rhombohedral ordered Ga0.8Al0.2Sb in R3m, No. 160
functional: r2SCAN+rVV10
bulk modulus: 56 GPa

tetragonal MnBa3S5 in I4/mcm, No. 140
functional: r2SCAN+rVV10
bulk modulus: 44 GPa

monoclinic Fe2Zr2Ge2C in C2/m, No. 12
functional: r2SCAN
bulk modulus: 155 GPa

rhombohedral Nb3ZrO6 in R-3, No. 148
functional: r2SCAN
bulk modulus: 147 GPa

rhombohedral Mn2LaSi in R3m, No. 160
functional: r2SCAN
bulk modulus: 67 GPa

orthorhombic In2AuNa in Cmcm, No. 63
functional: r2SCAN
bulk modulus: 52 GPa

PtGa3 in Cmcm
functional: r2SCAN
bulk modulus: 117 GPa

Ca4AsNTe in Cmcm
functional: r2SCAN+rVV10
bulk modulus: 56 GPa

monoclinic Mo2TiC2 in C2/c, No. 15
functional: r2SCAN
bulk modulus: 243 GPa

hexagonal Zr5Ge4 in P63/mcm, No. 193
functional: r2SCAN
bulk modulus: 130 GPa

tetragonal VTaSi2As2 in P4mm, No. 99
functional: r2SCAN
bulk modulus: 162 GPa

monoclinic Fe2Zr2GeSiC in Cm, No. 8
functional: r2SCAN
bulk modulus: 162 GPa

tetragonal Tm2Ba3O5Cl2 in I4/mmm, No. 139
functional: r2SCAN
bulk modulus: 74 GPa

orthorhombic CoYCa in Cmcm, No. 63
functional: r2SCAN
bulk modulus: 33 GPa

monoclinic Al3Ni7La2 in P2/m, No. 10
functional: r2SCAN
bulk modulus: 126 GPa

Zr2Pd3Zn in P4mm
functional: r2SCAN
bulk modulus: 150 GPa

monoclinic Cr2Ac3LiO9 in C2, No. 5
functional: r2SCAN+U
bulk modulus: 161 GPa

warwickite-type CoFeO4B
functional: r2SCAN+U
bulk modulus: 167 GPa

La2MnPt4Si3 in P-4m2
functional: r2SCAN
bulk modulus: 143 GPa

orthorhombic AlTaTi in Pnma, No. 62
functional: r2SCAN
bulk modulus: 149 GPa

tetragonal In3PdSc12 in P4/mmm, No. 123
functional: r2SCAN
bulk modulus: 68 GPa

Cu2MnAlSe4 in I-42m
functional: r2SCAN
bulk modulus: 66 GPa

12R-PbI2 in R-3m, No. 166
functional: r2SCAN+rVV10
bulk modulus: 14 GPa
measured: PbI2 (CdI2 type, P-3m1): bulk modulus = 14.71 GPa (298 K, isothermal, Hill average of single-crystal elastic constants, Brillouin scattering)

cubic Bi4Pd3Zr3 in I-43d, No. 220
functional: r2SCAN
bulk modulus: 110 GPa

tetragonal Ga2Pd9Mn in P4/mmm, No. 123
functional: r2SCAN
bulk modulus: 171 GPa

Ca12MgAg5 in Immm
functional: r2SCAN
bulk modulus: 27 GPa

EuNi2As2 in I4/mmm
functional: r2SCAN
bulk modulus: 87 GPa

tetragonal Zn2CuPt3 in P4/mmm, No. 123
functional: r2SCAN
bulk modulus: 203 GPa

monoclinic Zn2Mg3Ba in C2/m, No. 12
functional: r2SCAN
bulk modulus: 35 GPa

trigonal Zn2NaRbP2 in P-3m1, No. 164
functional: r2SCAN
bulk modulus: 43 GPa

tetragonal Ir4MgSr2Ge3 in P-4m2, No. 115
functional: r2SCAN
bulk modulus: 129 GPa

tetragonal ZnAgCu2Mg2Sc2 in P-4m2, No. 115
functional: r2SCAN
bulk modulus: 82 GPa